Computed values

WC predicts that the HfPd4Zn5(101) surface (P4/mmm) (6.0 Å thick film) has an E_vac − EF of 4.0 eV.
HSEsol gives KRuPb2O6 (P21/c) a total magnetic moment per atom of 0.1 μ_B/atom.
r2SCAN+SOC gives substitutional copper on the gold site in Au2ZnGa2 (P63/mmc) (site fraction 1/12) an electronic density of states near the Fermi level (within about 0.4 eV) of 0.343 states/eV per atom.
r2SCAN+D4 predicts that the neutral sulfur vacancy in Hg2SSe (I-42d) (cell size N_atoms = 32) has a calculated largest spacing between adjacent energy levels near the Fermi level of 0.460 eV and a calculated E_gap (HOMO-LUMO) of 0.460 eV.
r2SCAN+rVV10 gives substitutional tin on the aluminum site (site 1 of 3) in Sr2MgIn3Al4 (P-4m2) (site fraction 1/16) a substitution energy of 0.1 eV.
r2SCAN+D4 gives the (100) surface of MgAgCu2 (I-4m2) (3.8 Å film) an E_vac − EF of 3.7 eV.
SCAN0 predicts that In3Ga5Se4S4 (P1) has a calculated largest spacing between adjacent energy levels near the Fermi level of 2.641 eV and a calculated E_gap (HOMO-LUMO) of 2.641 eV.
rev-vdW-DF2 gives substitutional lead on the bismuth site in Ti6ZnBi (Pm-3) (site fraction 1/4) an electronic density of states near the Fermi level (within about 0.4 eV) of 1.406 states/eV per atom.